At the r2SCAN level, Ti₄WCo₅ (P4/mmm) shows a 3d-projected electron count per Ti site in the occupied bands of 2.9, a centroid of the occupied Ti 3d PDOS (E_F = 0) of -2.36 eV, a 5d-projected electron count per W site in the occupied bands of 5.1, a centroid of the occupied W 5d PDOS (E_F = 0) of -3.15 eV, a 3d-projected electron count per Co site in the occupied bands of 7.7 and a centroid of the occupied Co 3d PDOS (E_F = 0) of -2.81 eV. At the r2SCAN level, CaMg₂Zn₃ (P6₃/mmc) shows a 3d-projected electron count per Zn site in the occupied bands of 10 and a centroid of the occupied Zn 3d PDOS (E_F = 0) of -7.57 eV. According to r2SCAN, Bi₄ZnO₉ (P2/c) has a 6s-projected electron count per Bi site in the occupied bands of 1.4, a band center ε_6s − E_VBM of occupied Bi states of -8.55 eV, a 6p-projected electron count per Bi site in the occupied bands of 1.2, a band center ε_6p − E_VBM of occupied Bi states of -3.82 eV, a 3d-projected electron count per Zn site in the occupied bands of 9.9 and a band center ε_3d − E_VBM of occupied Zn states of -4.40 eV. According to r2SCAN, Mg₆Ga₅Bi (Cmmm) has a 6p-projected electron count per Bi site in the occupied bands of 3.9 and a centroid of the occupied Bi 6p PDOS (E_F = 0) of -3.32 eV. According to r2SCAN, In₅GaS₇ (P2₁/m) has a 3p-projected electron count per S site in the occupied bands of 4.6 and a band center ε_3p − E_VBM of occupied S states of -2.96 eV. According to r²SCAN+rVV10, In3GaTe4 (I-42m) has a 5s-projected electron count per In site in the occupied bands of 1.6, a centroid of the occupied In 5s PDOS (E_F = 0) of -4.52 eV, a 5p-projected electron count per In site in the occupied bands of 1.3, a 4s-projected electron count per Ga site in the occupied bands of 1.2, a centroid of the occupied Ga 4s PDOS (E_F = 0) of -7.42 eV and a 4p-projected electron count per Ga site in the occupied bands of 1.9. According to r2SCAN, CaCoRuSi₂ (I4̄m2) has a 3d-projected electron count per Co site in the occupied bands of 8.1, a centroid of the occupied Co 3d PDOS (E_F = 0) of -1.58 eV, a 4d-projected electron count per Ru site in the occupied bands of 7.7, a centroid of the occupied Ru 4d PDOS (E_F = 0) of -2.71 eV, a 3p-projected electron count per Si site in the occupied bands of 3.0 and a centroid of the occupied Si 3p PDOS (E_F = 0) of -3.38 eV. At the r2SCAN level, PuRu₃C (Pm3̄m) shows a 6d-projected electron count per Pu site in the occupied bands of 2.6, a centroid of the occupied Pu 6d PDOS (E_F = 0) of -3.10 eV, a 5f-projected electron count per Pu site in the occupied bands of 5.1, a centroid of the occupied Pu 5f PDOS (E_F = 0) of -1.51 eV, a 4d-projected electron count per Ru site in the occupied bands of 7.0 and a centroid of the occupied Ru 4d PDOS (E_F = 0) of -2.73 eV.